Simulation summary

Cu7Cd (Fm-3m)
functional: DFT (PBEsol)
νH: 0.375
aggregate compressional wave velocity VP: 4.642 km/s
vt (polycrystal): 2.075 km/s
elastic Debye temperature θD: 300.8 K

Ti2PtS6 (No. 164), constrained to the Hf2PtS6 lattice
functional: r2SCAN+D3(BJ)
νH: 0.150

Cu3AsSe4 (No. 215)
functional: DFT (PBEsol)
νH: 0.372
aggregate compressional wave velocity VP: 4.181 km/s
vt (polycrystal): 1.888 km/s
elastic Debye temperature θD: 229.2 K
measured: Cu3AsSe4 (I-42m): longitudinal speed of sound 3.5 km/s (298 K, ultrasound), transverse speed of sound 2.1 km/s (298 K, ultrasound); Cu3AsSe4 (sphalerite, F-43m): Debye temperature 169 K

rock-salt HfC (No. 225)
functional: AM05
νH: 0.194
aggregate compressional wave velocity VP: 6.316 km/s
vt (polycrystal): 3.891 km/s
elastic Debye temperature θD: 555.1 K
measured: Poisson's ratio 0.18 (298 K), Debye temperature 552 K (NaCl type, from elastic constants)

K2ZrTaO6 (No. 225)
functional: DFT (r2SCAN)
νH: 0.259
aggregate compressional wave velocity VP: 7.445 km/s
vt (polycrystal): 4.246 km/s
elastic Debye temperature θD: 587.9 K

CS2 (P42/mnm)
functional: rVV10
remark: doubtful: two programs disagree under rVV10
νH: 0.390

Nb2MoRu (No. 225)
functional: hybrid DFT (HSE06)
νH: 0.290
aggregate compressional wave velocity VP: 6.484 km/s
vt (polycrystal): 3.526 km/s
elastic Debye temperature θD: 465.2 K

pyrite-type GeO2
functional: DFT (r2SCAN)
νH: 0.247
aggregate compressional wave velocity VP: 8.705 km/s
vt (polycrystal): 5.044 km/s
elastic Debye temperature θD: 813.0 K
measured: GeO2 (amorphous): longitudinal speed of sound 3.61 km/s (290 K), transverse speed of sound 2.21 km/s (290 K), Debye temperature 307 K (from elastic constants, sound velocities); GeO2 (amorphous, vitreous): Poisson's ratio 0.197 (298 K)

Li3TaO4 (No. 217)
functional: DFT (r2SCAN)
νH: 0.237
aggregate compressional wave velocity VP: 5.766 km/s
vt (polycrystal): 3.387 km/s
elastic Debye temperature θD: 532.0 K

TaCr2 (No. 227)
functional: DFT (r2SCAN)
νH: 0.354
aggregate compressional wave velocity VP: 5.672 km/s
vt (polycrystal): 2.698 km/s
elastic Debye temperature θD: 378.1 K

SiF4 (No. 217)
functional: vdW-DF-cx
νH: 0.290

NbSb (No. 198)
functional: DFT (r2SCAN)
νH: 0.275
aggregate compressional wave velocity VP: 5.242 km/s
vt (polycrystal): 2.920 km/s
elastic Debye temperature θD: 356.2 K